Computed values

| crystal | space group | system | functional | remark | result |
|---|---|---|---|---|---|
| HfO2 | Pca21 | C on O's site, in its lowest form at each charge | r²SCAN | the supercell may bias an open shell's anisotropy; not checked against measurements | lowest diagonal component of the elastic dipole tensor in its principal axes, for charge state -1 and a Fermi level at the valence band edge (positive if it swells the crystal) 3.3 eV; intermediate principal double-force moment of the defect (elastic dipole, positive = expansive), charge -1, Fermi level at the top of the valence band 7.8 eV; largest eigenvalue of the defect force-dipole tensor at charge -1, with the Fermi level at the valence band edge (positive when the defect expands the lattice) 10.7 eV |
| alpha-Al2O3 | R-3c | Mo on Al's site, in its lowest form at each charge | r²SCAN | the supercell may bias an open shell's anisotropy; not checked against measurements | lowest diagonal component of the elastic dipole tensor in its principal axes, for charge state +1 and a Fermi level at the valence band edge (positive if it swells the crystal) 10.7 eV; intermediate principal double-force moment of the defect (elastic dipole, positive = expansive), charge +1, Fermi level at the top of the valence band 10.7 eV; largest eigenvalue of the defect force-dipole tensor at charge +1, with the Fermi level at the valence band edge (positive when the defect expands the lattice) 17.9 eV |
| monoclinic ZrO2 | P21/c | complex of a vacancy on the Zr sublattice and a substitutional Si impurity at the Zr site, in the lowest form on its migration path | HSE06 | a rival form or path lies close; not checked against measurements | lowest diagonal component of the elastic dipole tensor in its principal axes, for charge state -4 and a Fermi level at the valence band edge (positive if it swells the crystal) 0.3 eV; intermediate principal double-force moment of the defect (elastic dipole, positive = expansive), charge -4, Fermi level at the top of the valence band 7.9 eV; largest eigenvalue of the defect force-dipole tensor at charge -4, with the Fermi level at the valence band edge (positive when the defect expands the lattice) 21.3 eV |
| 4H-SiC | - | substitutional Hg impurity at the Si site, in its lowest form at each charge | DD-r2SCAN | not checked against measurements | algebraically smallest eigenvalue of Pij, the elastic dipole tensor, in the 0 charge state (positive if the crystal expands) 13.0 eV; median of the three elastic dipole tensor eigenvalues for the defect with charge 0 (positive when the crystal tends to expand) 13.0 eV; largest eigenvalue of the defect force-dipole tensor at charge 0 (positive when the defect expands the lattice) 22.3 eV |
| β-Si3N4 | - | Sb interstitial, in the lowest form on its migration path | HSE06 | not checked against measurements | lowest diagonal component of the elastic dipole tensor in its principal axes, for charge state +1 and a Fermi level at the valence band edge (positive if it swells the crystal) 1.4 eV; intermediate principal double-force moment of the defect (elastic dipole, positive = expansive), charge +1, Fermi level at the top of the valence band 16.7 eV; largest eigenvalue of the defect force-dipole tensor at charge +1, with the Fermi level at the valence band edge (positive when the defect expands the lattice) 16.7 eV |
| θ-TaN | P-6m2 | vanadium (V, which isn't a vacancy) on Ta's site | r²SCAN | a doubtful electronic state; not checked against measurements | lowest principal value of the force dipole tensor (positive when it dilates the crystal) -10.8 eV; middle principal value of the elastic dipole tensor Pij (positive = expands the crystal) -7.5 eV; largest principal value of the elastic dipole tensor (positive for lattice expansion) -7.5 eV |
| Si | - | C interstitial, in the lowest form on its migration path | PBEsol | the same calculation in r2SCAN missed its lab check | algebraically smallest eigenvalue of Pij, the elastic dipole tensor, in the 0 charge state (positive if the crystal expands) -5.0 eV; median of the three elastic dipole tensor eigenvalues for the defect with charge 0 (positive when the crystal tends to expand) 3.6 eV; largest eigenvalue of the defect force-dipole tensor at charge 0 (positive when the defect expands the lattice) 13.4 eV |
| AlN | - | complex of a vacancy on the Al sublattice and a substitutional Zn impurity at the Al site, in the lowest form on its migration path | PBEsol | the pair may not be bound; a rival form or path lies close; not checked against measurements | lowest diagonal component of the elastic dipole tensor in its principal axes, for charge state -4 and a Fermi level at the valence band edge (positive if it swells the crystal) -13.0 eV; intermediate principal double-force moment of the defect (elastic dipole, positive = expansive), charge -4, Fermi level at the top of the valence band 31.0 eV; largest eigenvalue of the defect force-dipole tensor at charge -4, with the Fermi level at the valence band edge (positive when the defect expands the lattice) 31.1 eV |